DFT results

According to PBEsol, Ti2Mn3Fe [R-3m] has an incompressibility of 218 GPa.
According to PET-OMAD-S (machine-learned potential), ordered In0.25Ga0.75P0.75Sb0.25 [R3m, No. 160] has an incompressibility of 65 GPa.
At the PET-OMAD-S (machine-learned potential) level, MgCa2S3 [Immm, No. 71] shows an incompressibility of 62 GPa.
According to PBEsol, Be2Si2P3As [C2] has an incompressibility of 94 GPa.
At the PBEsol level, Ta3C2 [P4/mbm, No. 127] shows an incompressibility of 304 GPa.
According to r2SCAN+D3(BJ), CdSbCl [P21/m] (remark: doubtful: it relaxed to a cell whose proportions differ from the given one's by over 8%) has an incompressibility of 31 GPa.
At the PET-MAD-S 1.6 (machine-learned potential) level, Fr2PI3Br2 [Cm, No. 8] shows an incompressibility of 12 GPa.
At the HSEsol level, Nb2Ru [I4/mmm, No. 139] shows an incompressibility of 252 GPa.
According to PBEsol, Cu2CoSiS4 [Pc, No. 7] (remark: not the ground state) has an incompressibility of 93 GPa.
According to PET-OMat-S (machine-learned potential), K2InBiIBr5 [P1] has an incompressibility of 12 GPa.
According to PBEsol, W6SiAs [Pm-3, No. 200] has an incompressibility of 283 GPa.
At the MACE-MPA-0 (machine-learned potential) level, LaAuCuGa [R3m, No. 160] shows an incompressibility of 72 GPa.